Calculated properties

crystal  space group  system  method  remark  result
monoclinic hafnium(IV) oxide  -  S–Ca defect pair (S$_{\mathrm{O}}$–Ca$_{\mathrm{Hf}}$), charge -1, spin 1/2, on the O site with 3 Hf at a mean 2.08 Å, about C1 symmetry, nucleus: Hf with 6 O at 2.03 to 2.20 Å and 1 S at 2.47 Å, 2.47 Å from the atom with the most spin  r2SCAN on HSE06 geometries  this charge is never the stable one; the isotropic part lacks core polarization  ¹⁷⁷Hf isotropic hyperfine parameter a$_{iso}$ -16.7 MHz; ¹⁷⁷Hf dipolar HFC A$_{dip}$ (A∥ = A$_{iso}$ + 2A_dip) -0.86 MHz
C on O's site with added H near the interface of amorphous HfO2 on amorphous InGaZnO4  -  3.7 Å into the amorphous InGaZnO4 from interface 2  HISS  one site in one model; one charge is only metastable; the glass itself may hold the carrier; the passivant doesn't stay bonded at the defect; includes a wider rearrangement of the stack; its depth differs with its charge; the same calculation in HSE06 missed its lab check  ε(+5/+3) − E$_{VBM}$, a-InGaZnO$_4$ 4.40 eV
SiH3(NMe2) adsorbed on fluorinated bixbyite Y2O3(111), with 9.3 F per nm²  -  coverage 0.52 per nm², intact  r2SCAN+rVV10  one of several forms of this termination  distortion energy of the surface on adsorption 0.67 eV; distortion energy of the adsorbate, E$_{dist}$,ads 2.63 eV; interaction energy (E$_{int}$) of the distorted fragments, adsorbate and surface -4.46 eV; E$_{ads}$,nl (nonlocal dispersion part of the adsorption energy) -0.40 eV
layer of atomic N on the Si/Ti-terminated C54-TiSi2(131) surface  -  axes a < b < c, 9.5 N atoms/nm²  rev-vdW-DF2  this method missed its lab check on pure metals; the layer reconstructs the surface, and other reconstructions may be lower  E$_{ads}$ per N atom vs. gas-phase NH$_3$ − (3/2) H$_2$, negative when exothermic -0.29 eV
gallium zinc oxide (amorphous, 5 Ga per 1 Zn)  -  Ga atom (neighbours O at 1.82, 1.84 and 1.90 Å; H at 1.80 Å; nearest metal Ga at 2.70 Å; 1.58 Å from the defect) at an O vacancy holding one H (charge 0; as H on metal; the missing O was bonded to 3 Ga and 1 Zn; nearest metals Ga at 1.6 Å, Ga at 1.9 Å, Ga at 2.0 Å, Zn at 2.6 Å and Ga at 3.5 Å)  HSE06 on r2SCAN geometries  a learned potential made the glass; this form is never the stable one in HSE06  integrated s spin density within the atom's PAW sphere 0.023 electrons; p component of the local spin magnetization in the PAW sphere 0.044 electrons; n$_d$↑ − n$_d$↓ in the atom's PAW sphere 0.020 electrons
the reaction Al(N(CH3)2)2F* → Al(N(CH3)2)2* + F* on Al-terminated D023-ZrAl3(110)  -  -  harmonic transition-state theory on r2SCAN+rVV10//rev-vdW-DF2  the same calculation in rev-vdW-DF2 missed its lab check on barriers  200 °C forward rate constant, log10(k/s⁻¹) 6.1; 300 °C forward rate constant, log10(k/s⁻¹) 7.4; 400 °C forward rate constant, log10(k/s⁻¹) 8.2; log10 of the backward rate constant in site⁻¹ s⁻¹ at 300 °C and unit coverages 10.0; log10 of the reactive sticking probability at 300 °C 0.0
gaseous GaF2  -  name: gallium difluoride  binary-encounter-Bethe (BEB) theory on G0W0 levels//ωB97X-D3(BJ)  not checked against measurements  total electron impact ionisation cross-section at 12 eV 0.0763 Å²; total electron impact ionisation cross-section at 15 eV 0.257 Å²; total electron impact ionisation cross-section at 20 eV 1.21 Å²; total electron impact ionisation cross-section at 30 eV 2.73 Å²; total electron impact ionisation cross-section at 50 eV 4.41 Å²; total electron impact ionisation cross-section at 70 eV 5.11 Å²
Cl-covered Au(100) at a coverage of 17.8 Cl atoms/nm², starting from the clean surface  -  1.34 nm² cell  r2SCAN+rVV10  a lower structure may exist; a rebuilt layer, which a real surface needn't reach  mean Bader charge before modification of surface Au bonded to 1 Cl of the added atoms -0.05 e; ⟨q$_{Bader}$⟩ after modification, surface Au coordinated by 1 added Cl 0.18 e; initial mean bond distance to back-bonded Au neighbours, intact bonds, for surface Au that takes up 1 added Cl 2.888 angstrom; final mean length of surviving Au–Au back bonds at surface Au coordinated by 1 added Cl 2.844 angstrom
H-covered Ru(10-10) at a coverage of 6.5 H atoms/nm², starting from the clean surface  -  reaction H(g) → H(surface), 0.92 nm² cell  r2SCAN+rVV10  this method missed its lab check; its electronic state is in doubt; r2SCAN+rVV10's magnetism here may be an artefact  avg. reaction energy, zero to current coverage -2.98 eV
a-InGaZnO$_4$ (6.9 OH/nm²)  -  band of the bend of OH bonded to Ga (mixed with the bend of OH bonded to two Zn; one mode per cell) at the reacting site before the step O-SiH3* + H2O → O-SiH2(OH)* + H2 (earlier: SiH3(NiPr2) binds at O-H and loses NiPr2 as HNiPr2), 1.2 nm² cell  DFT-PBEsol  such values missed their lab check in r2SCAN+rVV10; one small patch, and a learned potential made the glass  harmonic frequency ω 826 1/cm
NiSi2  Fm-3m  interstitial Zn  DFT (r2SCAN)  not checked against measurements; it pushes an atom of Si off its site  dissolution energy of Zn, referenced to bulk Zn 3.84 eV
Ni interstitial in a-WO$_3$  -  charge +2, mean over cells  PBEsol on r2SCAN geometries  not checked against measurements; a learned potential made the glass  migration energy barrier to a distance of 10 Å, referenced to the lowest site 1.85 eV
p(2×2)-O on Ir(111) at a quarter monolayer in fcc hollows  -  band of the symmetric Ir-O stretch of OH bonded to two Ir (one mode per cell) at the reacting site after the step RuCp2 → C10H9Ru* + H* (RuCp2 dissociates at a C-H bond of a ring), 1.0 nm² cell  rev-vdW-DF2  the product may have lower forms  mean length of the bonds involved in the stretch 2.153 angstrom
2H-WSe$_2$ (P63/mmc) substitutionally doped with oxygen to 3.2×10²⁰ cm⁻³ (1% of the selenium sites)  -  bulk layered crystal, periodic array of neutral dopants, at the undoped r2SCAN+rVV10 lattice, site symmetry 3m  r2SCAN+rVV10  not checked against measurements  ⟨d$_{NN}$⟩ around O 2.077 angstrom; distance of O from the ideal lattice position 0.68 angstrom; average bond length of the replaced host atom before doping 2.533 angstrom
rutile TiO2 with 2 Sc for Ti and 1 O vacancy in 24 formula units  -  lowest arrangement found, stress-free, space group P1, the ideal rutile cell's axes a ≤ b  r2SCAN+rVV10  not checked against measurements; undoped rutile TiO2 comes out much too soft; includes local shifts around the defects  average a-axis polar displacement of titanium atoms 0.001 angstrom; mean polar displacement Δ_Ti along b 0.005 angstrom; site-averaged Ti polar displacement δ$_c$ 0.004 angstrom
Ga at the Σ17 (530)[001] symmetric tilt grain boundary in bcc Mo  -  substituting on the most open Mo site, one solute atom per 0.87 nm²  DFT (r2SCAN)  this method missed its lab check  segregation energy from substitutional solution in bulk molybdenum (negative when the solute is bound) -0.18 eV
α-gallium sesquioxide  -  Co substituting for Ga  DD-RSH-CAM  this charge state isn't settled  Co–O nearest-neighbour bond length for charge +4 1.78 angstrom; off-center displacement of Co (charge state +4) 0.35 angstrom
migration of the F atom deeper into Pd at its (111) surface  -  the most weakly bound atom of an adsorbed layer of 10.1 F atoms/nm² (6 per cell), with the others left on the surface, from its most stable site on the surface to that up to 2.15 Å deep  BEEF-vdW on rescaled rev-vdW-DF2 geometries  not checked against measurements; metastable, as a structure with a displaced host atom lies lower; the saddle leads to a state with a displaced host atom; not the effective barrier, as the route passes a lower minimum that would trap the atom  energy of the saddle point relative to the starting site, without zero-point energy 0.25 eV
NbN (niobium(III) nitride)  Fm-3m  under a constant hydrostatic pressure of 4 GPa, in tension along [111], other stresses relaxed, stress and strain counted from the hydrostatic state  DFT (r2SCAN)  in r2SCAN the structure is unstable, or nearly so, even before it's strained  deformation enthalpy at 45% elongation 1311.5 meV/atom; deformation enthalpy at 47.5% elongation 1454.9 meV/atom; deformation enthalpy at 50% elongation 1599.4 meV/atom; deformation enthalpy at 52.5% elongation 1744.0 meV/atom; deformation enthalpy at 55% elongation 1888.4 meV/atom; deformation enthalpy at 57.5% elongation 2031.8 meV/atom
amorphous Nb2O5  -  reaction Nb-O + HBr → Nb-Br + H-O of one molecule with one Nb-O bond, at one 2.15 Å bond picked for a low product, with the attacked Nb bonded to 6 O, and the leaving O to 3 Nb at angles of 100° and 103° to the bond  rev-vdW-DF2 on r2SCAN+rVV10 geometries  the same calculation in r2SCAN+rVV10 missed its lab check on reaction energies; a learned potential made the glass; other bonds change too; the search is unsure in glasses with a metal; the molecule splits at another bond first; the attacked bond doesn't fully break  energy change on reaction, starting from the free gas and the gas-free glass (negative when favoured) -0.55 eV
perovskite-phase SrTiO$_3$ with Ca occupying 4 of the Sr sites and Hf occupying 4 of the Ti sites in 8 formula units  -  one quasi-random cell, stress-free, space group P1, pseudocubic axes a ≤ b ≤ c  PBEsol on r2SCAN+rVV10 geometries  not checked against measurements  average a-axis dynamical effective charge of oxygen -2.90 e; average Z*$_{bb}$(O) -2.84 e; mean Z*$_{cc}$(O) -2.83 e
H-terminated Si(110) (apart from the reaction site)  -  band of the Ge-Cl stretch of Cl bonded to Ge (one mode per cell) at the reacting site after the step SiH2Cl2(g) → SiH2Cl* + Cl* (at two bonded surface atoms (bare Ge and bare Ge)), 1.3 nm² cell  r2SCAN+rVV10  the product may have lower forms  mean length of the bonds involved in the stretch 2.208 angstrom; Cartesian interatomic force constant along the bond 10.4 eV/Å²
gaseous PtCl2(cod)  -  name: dichloro(1,5-cyclooctadiene)platinum  B2GP-PLYP-D3(BJ)//ωB97X-D3(BJ)  not checked against measurements  vertical ionization energy 8.83 eV; IP_ad 8.83 eV; EA_vert 0.39 eV; adiabatic electron affinity EA_ad 1.15 eV; anion VDE 1.89 eV
cleavage of the Ge–Cl bond in Ge(OH)$_3$-Cl by aqueous HCl  -  3 further explicit waters, etchant at 1 mol/L, its parts already together, associative path  LC-ωPBE-D3(BJ)/SMD//B3LYP-D4  this method missed its lab check; in ωB97M-V/SMD it lies below a neighboring minimum, so is no barrier from that side  ΔG of TS1 for Ge-Cl bond formation at 25 °C with respect to the separate reactants 24.7 kJ/mol; G(TS2) − G(separated reactants) for the Ge–Cl bond-breaking step at 25 °C 24.8 kJ/mol
hexagonal boron nitride  -  interstitial H atom, net spin 1 μB at charge 0 and 0 μB at charge -1  DFT (r2SCAN)  one charge is never the lowest (negative U); such energies were too low in their lab check  vertical emission energy for radiative capture of an electron by the defect in charge state 0 1.77 eV; optical ionization energy (vertical) for electron detrapping from charge -1 3.48 eV; photon energy of vertical emission on hole capture at charge -1, if radiative 1.30 eV; vertical optical transition energy for hole ionization at q = 0 3.02 eV
a-InGaZnO (In:Ga:Zn = 2:3:1)  -  In atom (bonded to 5 O; to 4 O without the defect; 2.59 Å from the defect) at interstitial H (charge +1; as a hydroxyl; nearest metals Ga at 2.3 Å, Zn at 2.5 Å, In at 2.6 Å, Ga at 3.0 Å and In at 3.2 Å)  HSE06 on r2SCAN geometries  such values missed their lab check, which had only other elements; a learned potential made the glass  C_Q(¹¹⁵In) -227 MHz
gaseous TaCl3  -  name: tantalum trichloride  binary-encounter-Bethe (BEB) theory on G0W0 levels//ωB97X-D3(BJ)  not checked against measurements; a ground state's spin is unsure; spin-contaminated  rate coefficient for ionization by electron impact (Maxwell–Boltzmann distribution, k_BT_e = 2 eV) 7.7e-16 m³/s; rate coefficient for ionization by electron impact (Maxwell–Boltzmann distribution, k_BT_e = 3 eV) 4.7e-15 m³/s; rate coefficient for ionization by electron impact (Maxwell–Boltzmann distribution, k_BT_e = 5 eV) 2.6e-14 m³/s; rate coefficient for ionization by electron impact (Maxwell–Boltzmann distribution, k_BT_e = 10 eV) 1.2e-13 m³/s
α-Al2O3  R-3c  Co on Al's site, charge -2, spin 1, about C3 symmetry, nucleus: Al with 6 O at 1.80 to 2.08 Å, 2.72 Å from the atom with the most spin, mean of 3 alike  PBEsol on HSE06 geometries  -  ²⁷Al nuclear quadrupole coupling constant (NQCC) -2.94 MHz; spin-up minus spin-down electron count in the atom's Voronoi cell -0.002 electrons
antipolar o-ZrO$_2$ (Pbca) with 6.25% Ga cation substitution compensated by 1.56% vacancies on the O sublattice  -  clamped to the polar phase's (111) plane at +1% biaxial strain, in its own lowest orientation, one quasi-random Zr30Ga2O63 cell  DFT (LDA)  not checked against measurements  energy above the polar Pca2_1 film 4.6 meV per formula unit
HF-adsorbed β-Si$_3$N$_4$(0001) (rearranged, initially clean, 9.3 molecules/nm²)  -  1.50 nm² cell  r2SCAN+rVV10  a rebuilt layer, which a real surface needn't reach  mean Bader charge of added H bonded to 1 N 0.43 e; d_H-N (avg.), added H bound to 1 N 1.014 angstrom
rutile germanium(IV) oxide  P4$_2$/mnm  Pd substituting for Ge, in its lowest form at each charge  DFT (r2SCAN)  the supercell may bias an open shell's anisotropy; not checked against measurements  lowest of the three principal elastic dipole components, charge -1, Fermi level pinned to the VBM (positive = lattice dilation) 7.8 eV; elastic dipole tensor, middle principal component, q = -1, E$_F$ at VBM, positive if the defect expands the lattice 14.2 eV; P$_1$ in the -1 charge state for E$_F$ = E$_v$ (elastic dipole principal values ordered P$_1$ ≥ P$_2$ ≥ P$_3$, positive for dilatation of the crystal) 20.8 eV
gallium zinc oxide (amorphous, 2 Ga per 1 Zn)  -  nearest metal to an H on metal at interstitial H (charge -1)  HSE06 ΔSCF on r2SCAN geometries  not checked against measurements; a learned potential made the glass; without the cell's charged background, about 0.2 eV higher per unit of positive charge; some sites include a lasting rearrangement of the glass; most sites probably have a lower form  Ga 2p BE shift vs. the defect-free film's Ga mean (average of 24 Ga sites) -0.30 eV; Ga 2p binding energy minus its mean value in the defect-free film (minimum over 24 Ga sites) -1.06 eV; Ga 2p core-level binding energy shift relative to the Ga average in the defect-free film (maximum over 24 sites where the atom is Ga) 0.23 eV; Ga 2p core-level binding energy shift relative to the Ga average in the defect-free film, averaged over the 15 sites bonded to 3 O and 1 H -0.15 eV; Ga 2p core-level binding energy shift relative to the Ga average in the defect-free film, averaged over the 8 sites bonded to 4 O and 1 H -0.48 eV; Zn 2p BE shift vs. the defect-free film's Zn mean (average of 8 Zn sites) 0.11 eV